rhombohedral Mo5Al2 (R-3m) by DFT-PBEsol -> reflectance at 589 nm 56.41 %, n(589 nm) 4.073, optical constant k at λ = 589 nm 3.412, n(193 nm) 1.156, optical constant k at λ = 193 nm 2.407
tetragonal VLaO4 (I41/amd), +0.75% biaxial strain parallel to (001) by DFT (r2SCAN) -> ΔE vs. the undeformed cell 0.833 meV/atom, average of the two in-plane principal stresses (tension taken as positive) 1.411 GPa